DFT results

DD-PBE0 on HSE06 geometries run on diamond cubic Si in Fd-3m, interstitial Si, charge -1, spin 1/2, about C2v symmetry, nucleus: Si with 4 Si at 2.35 to 2.37 Å, 2.95 Å from the atom with the most spin, mean of 4 alike (remark: probably depends on the cell's size; sensitive to the k-mesh; the isotropic part lacks core polarization) finished: isotropic ²⁹Si hyperfine coupling a = -86.9 MHz, axial ²⁹Si hyperfine coupling b (A∥ = a + 2b) = -2.04 MHz
PBEsol on HSE06 geometries run on beta-Si3N4 in P63/m, No. 176, substitutional carbon on the nitrogen site next to substitutional carbon on the nitrogen site (CN–CN), charge -1, spin 1/2, on the N site with 3 Si at a mean 1.73 Å and the N site with 3 Si at a mean 1.73 Å, about C3h symmetry, nucleus: Si with 4 N at 1.73 Å, 3.88 Å from the atom with the most spin, mean of 3 alike (remark: this charge is never the stable one; the isotropic part lacks core polarization) finished: isotropic ²⁹Si hyperfine coupling a = 0.70 MHz, axial ²⁹Si hyperfine coupling b (A∥ = a + 2b) = 0.17 MHz
DD-PBE0 on HSE06 geometries run on 3C-SiC, substitutional boron on the silicon site (BSi), 3C polytype, charge 0, spin 1/2, about C3v symmetry, nucleus: Si with 4 C at 1.89 Å, 4.65 Å from the atom with the most spin, mean of 3 alike (remark: the isotropic part lacks core polarization) finished: isotropic ²⁹Si hyperfine coupling a = -2.00 MHz, axial ²⁹Si hyperfine coupling b (A∥ = a + 2b) = -1.04 MHz
DD-PBE0 on HSE06 geometries run on α-quartz SiO2 in P3221, No. 154, substitutional copper on the silicon site (CuSi), charge 0, spin 3/2, about C2 symmetry, nucleus: Si with 4 O at 1.61 to 1.63 Å, 3.11 Å from the atom with the most spin, mean of 2 alike, the lower in isotropic coupling's size of 2 such (remark: the isotropic part lacks core polarization) finished: isotropic ²⁹Si hyperfine coupling a = 0.98 MHz, axial ²⁹Si hyperfine coupling b (A∥ = a + 2b) = -0.88 MHz